First-principles data

- amorphous InGaZnO4 with a low mass density of 4.75 g cm⁻³, O atom (bonded to 1 In, 1 Ga and 1 Zn at 1.81 to 2.14 Å), defect-free, quenched sample 4: LAK on r²SCAN geometries (remark: such values missed their lab check; a learned potential made the glass) ¹⁷O quadrupolar coupling constant C_Q 5.13 MHz
- rutile GeO2 (space group P42/mnm), N on O's site next to a vacancy of O, charge +2, spin 1/2, about C2v symmetry, nucleus: Ge with 5 O at 1.85 to 1.87 Å and 1 N at 2.11 Å, 2.11 Å from the atom with the most spin: PBEsol on HSE06 geometries (remark: the isotropic part lacks core polarization) ⁷³Ge Fermi contact hyperfine interaction 6.54 MHz, anisotropic ⁷³Ge hyperfine coupling constant b (A∥ = a + 2b) 0.21 MHz
- the reaction N2H4* → NH2NH* + H* on Rh(111) precovered with 1.9 acac per nm², 1.57 nm² cell, acac: acetylacetonate: optB88-vdW//rev-vdW-DF2 (remark: the same calculation in rev-vdW-DF2 missed its lab check on clean surfaces' barriers; the barrier may be too high, as the path starts above the reactants' lowest state; the clean surface's cell may differ in width) change in transition-state energy from the clean surface, with both energies relative to the gas -0.05 eV
- amorphous Ga-Zn oxide (Ga:Zn = 1:5), Zn atom (bonded to 4 O; 3.66 Å from the defect) at interstitial H (charge -1; as H on metal; nearest metals Ga at 1.6 Å, Zn at 2.0 Å, Zn at 2.8 Å, Zn at 2.9 Å and Zn at 3.1 Å): r²SCAN (remark: not checked against measurements; a learned potential made the glass; usually not the lowest form at this charge; includes a lasting rearrangement of the glass; without the cell's charged background, about 0.2 eV higher per unit of positive charge; with the core hole its sign may differ) initial-state contribution to the Zn 1s binding energy shift from the average over Zn atoms in the defect-free film -0.08 eV, initial-state ΔBE(Zn 1s) vs. the same atom without the defect -0.05 eV
- Te-substituted GaAs (F-43m, 3.12% Te occupancy on the As site, 6.9×10²⁰ cm⁻³), periodic array of neutral dopants, at the undoped r2SCAN lattice, no spin-orbit coupling: HSE06 on r²SCAN geometries (remark: not checked against measurements) rigid-band EF − E_CBM of the pure host at equal electron concentration 0.740 eV, DOS(EF) of the pristine host under equivalent rigid-band electron doping 4.4e+21 per eV per cm³
- ZrAl3 (space group I4/mmm), (001) surface, outer planes as cut: Al2/Al/Zr/Al2 at depths of 0.0/2.2/2.3/4.3 Å, axes: 4.0 × 4.0 × 17.3 Å: optB88-vdW//rev-vdW-DF2 (remark: not checked against measurements) electron work function 4.3 eV; vs lab value: ZrAl3 (phase not stated): work function = 3.31 eV (1400 K, approximate)
- formation of Ru(C2H5)(dmbd)I(CO)2 by gas-phase oxidative addition of CH3CH2I to Ru(dmbd)(CO)2, dmbd: 2,3-dimethylbutadiene: transition-state theory with Eckart tunneling on PBE0-D3(BJ)//ωB97X-D3(BJ) (remark: the same calculation in ωB97M-V missed its lab check on rates; may be far slower at low pressure; backside and radical paths weren't searched) log₁₀ of the second-order rate constant (cm³ molecule⁻¹ s⁻¹) in the infinite-pressure limit at 100 °C -23.2, log₁₀ of the second-order rate constant (cm³ molecule⁻¹ s⁻¹) in the infinite-pressure limit at 200 °C -21.7, log₁₀ of the second-order rate constant (cm³ molecule⁻¹ s⁻¹) in the infinite-pressure limit at 300 °C -20.7, log₁₀ of the second-order rate constant (cm³ molecule⁻¹ s⁻¹) in the infinite-pressure limit at 400 °C -20.0
- an O vacancy in amorphous In-Zn oxide (In:Zn = 5:1), 174-atom sample no. 2: r²SCAN + transition-state theory (remark: a learned potential made the glass; not checked against measurements) activation energy Ea for diffusion of the defect with charge +2 between 100 and 400 °C 1.04 eV, log10 of the diffusion pre-exponential factor D0 in cm²/s, charge state +2, 100 to 400 °C -3.1